[HSE06] CdS in I4/m, tetragonal: computed Eg = 2.31 eV; vs observed: CdS (phase not stated): band gap 2.4 eV (direct, bulk)
[SevenNet-0 (machine-learned potential)] B2 RhIn, -1% isotropic strain within the (001) plane: lowest ω_opt(Γ) (< 0 if imaginary) = 148.7 cm^-1
[PET-OMAD-S (machine-learned potential)] Cu4SnSb in R-3m, rhombohedral: atomic volume = 16.5 Å3/atom
[PBEsol] RbLiZnO2 in P3m1, trigonal: static relative permittivity = 10.5